{"formula": "In2S3 (monolayer, structure type α-In2Se3)", "case": "at -4% biaxial strain, uniform polarization reversal at fixed lattice, starting with the fourfold metal below and sixfold above, s is the path length over all atoms", "xc": "r2SCAN+rVV10", "remark": "not checked against measurements", "height of the middle anion above the metals' mean at s = 0.29 Å [Å]": 0.34, "height of the middle anion above the metals' mean at s = 0.66 Å [Å]": 0.31, "height of the middle anion above the metals' mean at s = 0.89 Å [Å]": 0.29, "height of the middle anion above the metals' mean at s = 1.19 Å [Å]": 0.23, "height of the middle anion above the metals' mean at s = 1.49 Å [Å]": 0.17, "height of the middle anion above the metals' mean at s = 1.8 Å [Å]": 0.10}